Simulation summary

Ba2PdF6 (barium palladium fluoride) [Cmce]
functional: r2SCAN shifted to the HSE06 gap
refractive index at long wavelengths: 1.56
electronic permittivity: 2.42
refractive index at 589 nm: 1.57
birefringence at long wavelengths: 0.024
birefringence at 589 nm: 0.026
Abbe number: 62

NbRb3Po4 [I-43m]
functional: r2SCAN shifted to the HSE06 gap+SOC
refractive index at long wavelengths: 2.68
electronic permittivity: 7.16
refractive index at 589 nm: 2.62
onset of direct absorption at 1 per μm: 1.00 eV
calculated onset above band gap: 0.00 eV
onset of direct absorption at 10 per μm: 1.70 eV